First-principles data

r2SCAN+SOC run on Sc2Cd in Cmcm, on the lattice of Sc2Zn finished: density of states within about 0.2 eV of the Fermi level = 1.043 states/eV per atom
HISS run on ZrMoSi6 in P4/mmm finished: density of states within about 0.2 eV of the Fermi level = 0.470 states/eV per atom, spin polarisation near the Fermi level = 0.69 %, largest spin moment on one atom = 0.788 μB
LDA (VWN) run on HfZrNi4B4 in Cmmm finished: density of states within about 0.2 eV of the Fermi level = 0.548 states/eV per atom
rVV10 run on Si1 Ta2 in P-3m1 finished: density of states within about 0.2 eV of the Fermi level = 0.417 states/eV per atom, mean Fermi velocity = 4.646 10⁵ m/s